DFT results

## Sn$_5$AgSb$_4$ in I4/mmm
BEEF-vdW results
remark: doubtful: it includes the strain energy of another functional's geometry
formation energy: 0.1 eV per atom